Simulation summary

Fe_4 adsorbed on pristine β-Si$_{3}$N$_{4}$(0001) (lowest in energy among the heaped or upright isomers) was studied in r2SCAN+rVV10 (remark: an atom lies within the surface; the surface is metastable, as it has a lower form), where its r$_{min}$(Fe-Fe) within the cluster equals 2.44 Å, its shortest distance to a surface N atom equals 1.95 Å, its Q$_{Bader}$ of the cluster equals 2.27 e, its net spin magnetization of the cluster by Hirshfeld partitioning equals 13.4 Bohr magnetons and its binding energy of the cluster to the surface, relative to the free cluster in the same frozen geometry (positive if bound) equals 11.18 eV. Fe5 cluster on Ti(0001) (lowest-energy 2D structure, lying flat) was studied in PBEsol (remark: includes a change of the slab's own moment; the program warned about an electronic state; the slab's magnetism may be an artefact; its magnetic state differs between methods), where its r$_{min}$(Fe-Fe) within the cluster equals 2.35 Å, its shortest distance to a surface Ti atom equals 2.24 Å, its net spin magnetization of the cluster by Hirshfeld partitioning equals 8.5 Bohr magnetons and its binding energy of the cluster to the surface, relative to the free cluster in the same frozen geometry (positive if bound) equals 16.15 eV. a 3-atom Fe cluster on the bare MgO(100) surface (lowest in energy among the heaped or upright isomers) was studied in r2SCAN+rVV10, where its r$_{min}$(Fe-Fe) within the cluster equals 2.24 Å, its shortest distance to a surface O atom equals 1.89 Å, its Q$_{Bader}$ of the cluster equals -0.18 e, its net spin magnetization of the cluster by Hirshfeld partitioning equals 8.2 Bohr magnetons and its binding energy of the cluster to the surface, relative to the free cluster in the same frozen geometry (positive if bound) equals 2.24 eV. Within r2SCAN+rVV10, a 6-atom iron nucleus on the surface of monolayer MoSe$_{2}$ (lowest in energy among the heaped or upright isomers) is found to have a r$_{min}$(Fe-Fe) within the cluster of 2.30 Å, a shortest distance to a surface Se atom of 2.34 Å, a Q$_{Bader}$ of the cluster of 1.09 e, a net spin magnetization of the cluster by Hirshfeld partitioning of 18.2 Bohr magnetons and a binding energy of the cluster to the surface, relative to the free cluster in the same frozen geometry (positive if bound) of 2.74 eV. Within r2SCAN+rVV10, a 4-atom Fe cluster on monolayer h-BN (lowest heaped or upright form) is found to have a r$_{min}$(Fe-Fe) within the cluster of 2.28 Å, a shortest distance to a surface N atom of 2.41 Å, a Q$_{Bader}$ of the cluster of 0.12 e, a net spin magnetization of the cluster by Hirshfeld partitioning of 13.8 Bohr magnetons and a binding energy of the cluster to the surface, relative to the free cluster in the same frozen geometry (positive if bound) of 0.85 eV. a 3-atom Fe cluster on the bare NiAl(110) surface (lowest in energy among the heaped or upright isomers) was studied in r2SCAN+rVV10 (remark: the heaped form may be barely stable, or a saddle), where its r$_{min}$(Fe-Fe) within the cluster equals 2.29 Å, its shortest distance to a surface Ni atom equals 2.33 Å, its Q$_{Bader}$ of the cluster equals -0.17 e, its net spin magnetization of the cluster by Hirshfeld partitioning equals 9.5 Bohr magnetons and its binding energy of the cluster to the surface, relative to the free cluster in the same frozen geometry (positive if bound) equals 5.13 eV.